Computed values

r²SCAN+rVV10 gives a sheet of InAlS3 (Cmc21) (1 layer) a calculated smallest valence-to-conduction band gap at the same k-point of 2.791 eV.
WC predicts that a (010)-oriented film of sodium gallate (≈7-Å-thick layer) has a calculated smallest valence-to-conduction band gap at the same k-point of 2.495 eV.
HSE gives the (112̄0) CuYMgP₂ surface (P3m1, trigonal) (d_slab = 8.0 Å) a calculated smallest valence-to-conduction band gap at the same k-point of 1.755 eV.
HSE predicts that HfCu₂Sr₂Se₅ (C2/m, monoclinic) has a calculated smallest valence-to-conduction band gap at the same k-point of 1.051 eV and a hole effective mass (harmonic mean over directions) of 0.434 mₑ.
rVV10 gives V₂MgO₂F₈ (C2/m, monoclinic) a calculated smallest valence-to-conduction band gap at the same k-point of 3.217 eV.
N12-SX gives the (010) surface of InAl3P3As (Cm) (9.9 Å film) a calculated smallest valence-to-conduction band gap at the same k-point of 1.869 eV.
r²SCAN gives the (100) K₄H₃F surface (I4/mmm, tetragonal) (d_slab = 13.7 Å) a calculated smallest valence-to-conduction band gap at the same k-point of 3.764 eV.
HSE gives the (112̄0) BiK₂Rb surface (P6̄m2, hexagonal) (d_slab = 6.2 Å) a calculated smallest valence-to-conduction band gap at the same k-point of 0.377 eV.